Formula, Case, Method, Result
first transition state in the aqueous cleavage of the Si-H bond of Si(OSiH3)3-H (a cluster model of silicon's native oxide) by HO2⁻ (keeping its O-O bond), "3 further explicit waters, etchant at 1 mol/L, associative path; at this point: Si-O forms", B3LYP-D4/C-PCM, length of the Si–H bond to the leaving group 1.459 Å; imaginary frequency magnitude 69 cm^-1; Si···O distance for the bond being formed 2.665 Å; ∠(incoming group···central atom–leaving group) 72 °
gaseous SiH2(NMe2)2, name: bis(dimethylamino)silane, ωB97X-D3(BJ), Si–H distance (center to ligand) 1.493 Å; Si–N distance (center to ligand) 1.714 Å; H–Si–H valence angle 108 °; smallest H–Si–N valence angle 104 °; largest hydrogen–silicon–nitrogen bond angle 116 °; N–Si–N valence angle 110 °